compound & space group & case & theory & remark & result \\
\hline
tetragonal Zn$_4$SeTe$_3$ & P4/mmm & - & HSE & - & volume 22.6 Å³/atom \\
tetragonal ZnLi$_2$GeTe$_4$ & I-42m & - & r²SCAN & doubtful & hole mass (harmonic mean over directions) 0.364 m_e \\
Cs2Na2MgZnO4 & C2 & - & r²SCAN-L & - & volume 16.6 Å³/atom \\
tetragonal AlNi$_2$Mo & P4/mmm & +4.5% shear strain between [110] and [001] & WC & - & density of states within about 0.2 eV of the Fermi level 0.779 states/eV per atom; mean Fermi velocity 3.780 10⁵ m/s \\
orthorhombic GeS$_2$ & Fdd2 & -0.8% uniaxial strain along [010] & GGA-PBEsol & without LO-TO splitting & highest zone-center phonon 428 cm-1 \\
orthorhombic CaMgO$_2$ & Pmmn & - & r²SCAN+rVV10 & doubtful: it includes the strain energy of another functional's geometry & formation energy -3.10 eV/atom \\
tetragonal AgPtMg$_6$ & I4/mmm & - & HISS+SOC & - & calculated band gap 0.00 eV \\
TiS & P-6m2 & - & rev-vdW-DF2 & - & density of states within about 0.4 eV of the Fermi level 0.351 states/eV per atom \\
wurtzite ZnSe & - & +3% uniaxial strain along [1-100] & Stillinger-Weber (force field) & - & energy relative to the unstrained cell 4.932 meV/atom; uniaxial stress, positive in tension 2.463 GPa \\
tetragonal ZrY$_2$O$_3$ & I4/mmm & - & GGA-PBEsol & doubtful & density of states within about 0.2 eV of the Fermi level 0.399 states/eV per atom \\
rhombohedral PtTa$_3$Hf$_2$ & R-3m & - & HSEsol & - & calculated band gap 0.00 eV \\
Ba3CaTe4 & Cmmm & - & GGA-PBEsol & - & bulk modulus 34 GPa \\
LuCo2Ge2 & I4/mmm & +3% uniaxial strain along [001], other dimensions held & r²SCAN & - & density of states within about 0.2 eV of the Fermi level 0.416 states/eV per atom; energy relative to the unstrained cell 9.267 meV/atom; uniaxial stress, positive in tension 6.496 GPa \\
Ba6MoWO12 & R-3 & - & HSE & - & highest zone-centre vibration of the computed cell 787.0 cm⁻¹; energy of mixing from Ba3MoO6 and Ba3WO6 in the R-3 structure 1.129 meV/atom \\
rhombohedral ZnSnS$_2$ & R3m & - & rev-vdW-DF2 & - & elastic constant C13 8.76 GPa; elastic constant C33 28.60 GPa; elastic constant C44 7.96 GPa; Poisson's ratio (Hill average) 0.263 \\
hexagonal Sc$_2$N & P6$_3$mc & - & PET-OMAD-S (machine-learned potential) & without LO-TO splitting & highest zone-center phonon 495 cm-1 \\
orthorhombic InCsSe & Cmcm & - & GGA-PBEsol & - & lowest optical phonon at the zone centre (negative if imaginary) 34.94 cm⁻¹ \\
InGaN2 & P-4m2 & -2% biaxial strain in the (100) plane & PBEsol on HSE06 bands + spin-orbit coupling & - & electron mobility at 300 K (mean over directions) 2811 cm²/(V s); electron mobility at 300 K (in the strained plane, on average) 2661 cm²/(V s); electron mobility at 300 K (normal to the strained plane) 3112 cm²/(V s); hole mobility at 300 K (mean over directions) 198.5 cm²/(V s); hole mobility at 300 K (in the strained plane, on average) 280.1 cm²/(V s); hole mobility at 300 K (normal to the strained plane) 35.45 cm²/(V s) \\
orthorhombic FeMnNb$_4$Ta$_4$ & Cmmm & +0.8% uniaxial strain along [010] & GGA-PBEsol & doubtful & energy relative to the unstrained cell 0.868 meV/atom \\
cubic In$_2$OsTi & F-43m & - & r²SCAN & - & density 11.05 g/cm³; mean distance to the nearest neighbour 2.837 Å; lattice constant a 6.552 Å; mean distance from the In site to its 8 nearest neighbours 2.837 Å \\
rhombohedral Ga$_2$In$_5$Sb$_3$As$_4$ & R3m & - & GGA-PBEsol & - & volume 29.3 Å³/atom \\
monoclinic Mn$_2$Pb$_2$S$_3$Te & Pm & - & GGA-PBEsol & not the ground state & calculated band gap 0.18 eV \\
cubic TiNH & F-43m & +1.5% shear strain between [001] and [110] & GGA-PBEsol & - & energy relative to the unstrained cell -0.930 meV/atom; shear stress -0.218 GPa \\
trigonal SnSi$_{11}$ & P3m1 & - & DFT-LDA & - & density of states within about 0.4 eV of the Fermi level 0.100 states/eV per atom \\